{"formula": "Ir adatom on single-layer 1T-PtSe₂", "case": "unreacted with the surface", "xc": "rev-vdW-DF2", "remark": "the same calculation in r2SCAN+rVV10 missed its lab check; rests on an intact structure that is metastable against reacting with the surface", "binding energy against the free atom (positive if bound) [eV]": 3.31}
{"formula": "pristine RuAl(110)", "case": "N atom (in C4H11NSi; bonded to 2 C and Si, and to Al of the surface) of reacted SiH3(NEt2) (split into C4H11NSi (on Al and Ru) and 2 × H (on Ru)), surface coverage 1.00 nm⁻²", "xc": "PBEsol ΔSCF on r2SCAN+rVV10 geometries", "remark": "its lab check passed, but had no case like this; other products may be lower", "core-level N 1s binding energy (from the Fermi level, calibrated to one measured line) [eV]": 398.53}
{"formula": "fcc La", "sg": "Fm3̄m, #225", "xc": "PBEsol", "remark": "the structure isn't fully relaxed; the lattice has imaginary phonons at 295 K in one or more functionals", "lattice constant a [Å]": 5.129, "experimental value": "a = 5.29 Å (fcc, 298 K)"}
{"formula": "pristine α-Al₂O₃(0001)", "case": "O atom (bonded to C, and to Al of the surface; accepting an H bond from O) of intact adsorbed acetylacetone (enol), surface coverage 0.73 nm⁻²", "xc": "PBEsol ΔSCF on r2SCAN+rVV10 geometries", "remark": "not checked against measurements; at best metastable, as a reacted form is lower; less sure, as electrons probably drifted into a level that the hole pulls down", "core-level O 1s binding-energy shift (relative to O bonded to C in gaseous Hacac) [eV]": 0.68}
{"formula": "CaIr₃Si₇", "sg": "R3̄c, #167", "case": "r2SCAN lattice parameters and atomic positions", "xc": "PBEsol", "ballistic conductance per area (across the (0001) plane) [×10¹⁵ S/m²]": 0.186, "ballistic conductance per area (across the (10-10) plane) [×10¹⁵ S/m²]": 0.268, "ballistic conductance per area (across the (11-20) plane) [×10¹⁵ S/m²]": 0.271, "ballistic conductance per area (across the (10-11) plane) [×10¹⁵ S/m²]": 0.260}
{"formula": "2H-WS2", "sg": "P63/mmc", "case": "interstitial Ar", "xc": "DD-RSH-CAM", "remark": "a lower state may be missing; this method missed its lab check", "only stable charge [e]": 0.00}
{"formula": "H-covered AlN(0001)-2×2 with N adatoms", "case": "neutral Y atom on Al's site, 1.00 nm² cell", "xc": "r2SCAN+rVV10", "remark": "its k-points omit Γ, so the gap may be too wide", "computed gap of the thin slab with its surface states (with Y in the top atomic layer (a covered site)) [eV]": 2.97, "computed gap of the thin slab with its surface states (with Y in the top atomic layer (a site that bears an adatom)) [eV]": 3.59}
{"formula": "Al/Rh-terminated RhAl(110) with adsorbed COOH", "xc": "rev-vdW-DF2", "remark": "this method missed its lab check", "formation energy (against H2O(g), CH4(g) and H2(g)) [eV]": 1.06}
{"formula": "polar orthorhombic (Pca21) Hf₀.₅Zr₀.₅O₂ with Al on 6.25% of the cation sites and compensating vacancies on 1.56% of the O sites", "case": "(001) epitaxial film, biaxial strain of -3%, alloy modelled by one Hf₁₅Zr₁₅Al₂O₆₃ SQS, spatially uniform switching by oxygen transit through the metal planes, via Pbcm", "xc": "HSE06 on r2SCAN+rVV10 geometries", "computed band gap (at the transition state) [eV]": 4.9}
{"formula": "amorphous InGaZnO4 of low density (4.75 g/cm³)", "case": "Zn atom (bonded to 3 O; 2.38 Å from the defect) at interstitial H (charge +1; as a hydroxyl; nearest metals Zn at 2.4 Å, Ga at 2.5 Å, Zn at 2.7 Å, Zn at 3.3 Å and Zn at 3.3 Å)", "xc": "HSE06 on r2SCAN geometries", "remark": "such values missed their lab check; a learned potential made the glass; includes a lasting rearrangement of the glass", "quadrupole coupling C_Q of ⁶⁷Zn [MHz]": 46.0}
{"formula": "non-crystalline HfO₂ with 6.7 surface OH groups per square nanometer", "case": "dimethylbis(methylcyclopentadienyl)hafnium adsorbed on a full inhibitor layer of (dimethylamino)trimethylsilane (bound by SiMe3(NMe2) + H* → SiC3H9* + C2H7N; 2.5 per nm²), lateral cell area 1.19 nm², under 10 Pa of gas", "xc": "transition-state theory on rev-vdW-DF2//r2SCAN+rVV10", "remark": "not checked against measurements; one patch of a glass that a learned potential made; with estimated vibrations", "log10 of the equilibrium fractional coverage by the intact molecule, ignoring reactions (250 °C)": -9.1}
{"formula": "Hf₀.₅Zr₀.₅O₂ with the monoclinic P21/c structure, Lu acceptors on 6.25% of the cation sublattice, O-site vacancies (1.56%) providing charge compensation", "case": "in-plane lattice fixed to the polar phase's (001) plane at 0% biaxial strain, most stable orientation of this phase, one Hf₁₅Zr₁₅Lu₂O₆₃ special quasirandom structure", "xc": "r2SCAN+rVV10", "volume per cation site [Å³]": 34.65, "mean in-plane stress (positive if tensile) [GPa]": -0.8}
{"formula": "pristine TiN(100)", "case": "reaction InCp → C5H4In* + H* (by C-H scission, on the surface's metal atoms; InCp = (cyclopentadienyl)indium), supercell area of 1.16 nm²", "xc": "r2SCAN+rVV10", "remark": "this method missed its lab check on barriers; its electronic state is in doubt", "activation barrier (from the adsorbed state) [eV]": 1.52, "transition-state energy (relative to the separated reactants) [eV]": 0.74}
{"formula": "acid dissociation C₂H₉N₂⁺ ⇌ C₂H₈N₂ + H⁺ in water", "case": "ligand, in any protonation state: ethylenediamine", "xc": "LC-ωPBE-D3(BJ)/SMD//B3LYP-D4 with no outer waters and a literature proton hydration energy", "remark": "the same calculation in ωB97M-V/SMD missed its lab check; the method's mean absolute error on like measurements is 3.8 log units", "pKa at 25 °C": 11.6}
{"formula": "gaseous MoClBr3", "case": "name: tribromochloromolybdenum", "xc": "ωB97M-V//ωB97X-D3(BJ)", "remark": "the singlet is spin-contaminated, so the true gap is probably about twice this", "electronic energy of the singlet relative to the triplet [eV]": 0.32}
{"formula": "gaseous Ge(allyl)2", "case": "name: bis(allyl)germanium", "xc": "ωB97X-D3(BJ)", "zero-point energy [eV]": 3.862}
{"formula": "an adatom of Pt on free-standing monolayer 1T-SnS2", "xc": "HSE06", "remark": "such sites, shapes and spins missed their lab check", "height of the Pt atom above the sheet's outer atomic plane (charge +1) [Å]": 0.20, "Bader charge of the Pt atom (charge +1) [e]": 0.03, "net spin moment (charge 0) [μB]": 0.0, "distance from the Pt atom to its nearest neighbour, S (charge 0) [Å]": 2.32, "height of the Pt atom above the sheet's outer atomic plane (charge 0) [Å]": 0.21, "Bader charge of the Pt atom (charge 0) [e]": -0.12}
{"formula": "low-cristobalite SiO₂ (101) facet terminated by single silanols at 4.9/nm²", "case": "O atom (in C4H10AlO4; bonded to O and C; accepting an H bond from O) of the adsorbed product of the step O-AlMe(OiPr)* + O3 → O-Al(OiPr)(CH2-OOOH)* (earlier: AlMe2(OiPr) monomer binds at O-H and loses Me as CH4), surface coverage 0.61 nm⁻²", "xc": "r2SCAN+rVV10", "remark": "the product may have lower forms", "bond length O-O [Å]": 1.39, "bond length O-C [Å]": 1.48, "hydrogen-bond length from H to its acceptor (accepted from O) [Å]": 1.94, "height above the adsorbate-free surface's top heavy atom [Å]": 1.9}
{"formula": "ScAl", "sg": "Pm3̄m, #221", "xc": "r2SCAN", "mean Bader charge of Sc [e]": 1.28, "mean Bader charge of Al [e]": -1.28}
{"formula": "O_i defect in amorphous In-Ga oxide, cation ratio In:Ga = 3:1", "case": "where at net charge 0 the defect is a peroxide dumbbell, its two O ends bound to In at 2.23/2.24 Å and 2.07/2.17 Å respectively", "xc": "HSE06", "remark": "a learned potential made the glass; not checked against measurements, and a related check on crystals missed; one site in one model", "transition level above valence band (0/-2) [eV]": 1.61}
{"formula": "AlMe3 adsorbed on bare TaC(100)", "case": "coverage 0.78 per nm², intact", "xc": "rev-vdW-DF2", "shortest bond from adsorbate Al to surface C [Å]": 2.05}
{"formula": "CH₃CH₂CH₂C on the Sc/Si-terminated ScSi(010) surface (c < a < b setting)", "xc": "rev-vdW-DF2", "remark": "the program warned about an electronic state", "shortest bond from adsorbate C to surface Si [Å]": 2.00, "shortest bond from adsorbate C to surface Sc [Å]": 2.22, "shortest bond from adsorbate H to surface Sc [Å]": 2.24, "longest C-C bond length within the adsorbate [Å]": 1.54, "C-H bond length within the adsorbate [Å]": 1.15}
{"formula": "gas-phase ion-pair formation e⁻ + pyrazole → C3H3N2⁺ (SMILES C1=C[N]N=C1) + H⁻ + e⁻", "xc": "r2SCAN-D4//ωB97X-D3(BJ)", "remark": "not checked against measurements", "thermochemical threshold energy at 0 K [eV]": 13.18}
{"formula": "thermal ALD of TaSi2 on Si-terminated TaSi2(10-12) from TaF5, then Si3H8", "case": "doses: 10 Pa for 2 s then 100 Pa for 10 s, with 5 s purges", "xc": "a mean-field microkinetic model on optB88-vdW//rev-vdW-DF2 (worse than guessing on published processes)", "remark": "this model missed its lab check; some by-products' volatility is assumed; saturation is unsure, as dense layers rebuild the surface; self-limited growth", "net Si growth per cycle (200 °C) [atoms/nm²]": 12, "net Ta growth per cycle (200 °C) [atoms/nm²]": 6.0}